First-principles data

AlInZn3O6 (No. 160) (uniaxial strain ∥ [11-20]: +0.75%) was studied in DFT-PBE, where its hole conductivity effective mass (directional harmonic mean) equals 1.066 m_0, its strain energy per atom equals 0.276 meV per atom and its applied uniaxial stress (σ > 0 for tension) equals 1.082 GPa.

GaAuBr4 (No. 12) was studied in PBE+D3(BJ), where its G_Hill equals 7.40 GPa, its Young's modulus (Voigt–Reuss–Hill average) equals 18.82 GPa and its Poisson's ratio from the Hill-averaged bulk and shear moduli equals 0.273.